Task: estimate the PBEsol result for Mn2As2O7 (C2/m) (spins ferromagnetic).
Answer: formation energy from the elements -1.25 eV atom⁻¹

Task: estimate the r²SCAN result for Au2AgCu2Zn2 (C2/m).
Answer: formation energy from the elements -0.10 eV atom⁻¹

Q: What does WC give for Cd3SeTe2 (I4/mmm)?
A: The formation energy from the elements is -0.31 eV atom⁻¹.

Q: What does PBEsol give for CO2 (P4_2/mnm)?
A: The formation energy from the elements is -0.01 eV atom⁻¹.

Q: What does PBEsol give for ZnGa2SnO6 (R3)?
A: The formation energy from the elements is -1.77 eV atom⁻¹.

Q: What does r²SCAN+D3(BJ)-ATM give for Ti2NbRuN4 (P-6m2)?
A: The formation energy from the elements is -1.02 eV atom⁻¹.

Task: estimate the RPA@r²SCAN result for Sc3As2Se (P-3m1).
Answer: formation energy from the elements -1.62 eV atom⁻¹

Q: What does r²SCAN give for Sr2CuSb2O8 (C2/m)?
A: The formation energy from the elements is -1.84 eV atom⁻¹.

Q: What does rSCAN give for AgHBr2 (I4/mcm) (remark: doubtful: it includes the strain energy of another functional's geometry)?
A: The formation energy from the elements is -0.37 eV atom⁻¹.

Task: estimate the SevenNet-0 (machine-learned potential) result for Co2PtAl3 (P3m1).
Answer: formation energy from the elements -0.19 eV atom⁻¹

Q: What does RPA@r²SCAN give for CrGaBr2F (P4/mmm) (ferromagnetic) (remark: doubtful: it includes the strain energy of another functional's geometry)?
A: The formation energy from the elements is -1.30 eV atom⁻¹.

Q: What does HSE06 give for SnGe3Pb6 (I-4m2) (remark: doubtful: it includes the strain energy of another functional's geometry)?
A: The formation energy from the elements is 0.25 eV atom⁻¹.